* Mg3SSe2 (I-4m2): SevenNet-0 (machine-learned potential) modulus of rigidity (Hill average) 17.96 GPa, modulus of elasticity (Hill average) 47.94 GPa, elastic stiffness coefficient c11 77.31 GPa, elastic stiffness coefficient c12 24.45 GPa, elastic stiffness coefficient c13 41.35 GPa, elastic stiffness coefficient c33 66.39 GPa
* InGaAlP3 (P3m1): GFN1-xTB (tight binding) elastic stiffness coefficient c44 29.09 GPa, Poisson's ratio (Voigt–Reuss–Hill average) 0.298, hardness (Vickers, empirical estimate) 4.972 GPa, v_L (polycrystal) 5.619 km s⁻¹, transverse wave speed c_T in a polycrystalline solid 3.012 km s⁻¹, Debye temperature from elastic wave velocities 351.0 K